Computed values

Sc5TeSe5 (C2/m, no. 12); r2SCAN; calculated bandgap: 0.00 eV